DFT results

When the (001) surface of BaPtGa [P213] (10.2 Å film) is calculated with r2SCAN meta-GGA, the theoretical Eg is 0.00 eV.